Calculated properties

formula & space group & functional & result \\
\hline
ZnCdGeO$_4$ & I2$_1$2$_1$2$_1$, no. 24 & r²SCAN & crystallographic density D$_x$ 5.70 g/cc; cohesive energy per atom 4.16 eV atom⁻¹ \\
BiHf$_2$ & C2/m, no. 12 & r2SCAN+rVV10 & crystallographic density D$_x$ 13.08 g/cc; energy relative to competing phases 67 meV per atom; cohesive energy per atom 5.48 eV atom⁻¹; density of states at the Fermi level 0.68 per eV per atom \\
ThSb & Fm-3m & r²SCAN & crystallographic density D$_x$ 9.07 g/cc; cohesive energy per atom 5.34 eV atom⁻¹; density of states at the Fermi level 0.74 per eV per atom \\
PbCs$_2$F$_6$ & P-3m1, no. 164 & r²SCAN & crystallographic density D$_x$ 5.44 g/cc; energy relative to competing phases -65 meV per atom; cohesive energy per atom 3.71 eV atom⁻¹ \\